DFT results

With PET-OMat-S (machine-learned potential), we obtain for hexagonal Bi2PdCa6 (P-62m) an incompressibility of 32 GPa. With DFT (PBEsol), we obtain for trigonal Mg4BC (P3m1) an incompressibility of 74 GPa.